Computed values

According to DFT-HSE06, ordered WIn$_{0.5}$Ga$_{0.5}$O$_{4}$ (Imm2, orthorhombic) (at a pressure of 4.5 GPa) has a theoretical energy band gap of 0.00 eV. According to TASK, AgGeP (R3m, rhombohedral) has a theoretical energy band gap of 0.00 eV. At the DFT-r2SCAN level, GeSi10C (P3m1) (-0.75% biaxial strain in the (11-20) plane) shows a theoretical energy band gap of 0.00 eV. According to RS-DDH, Ba$_{2}$CaPbTe$_{4}$ (P2/m, monoclinic) has a theoretical energy band gap of 2.66 eV.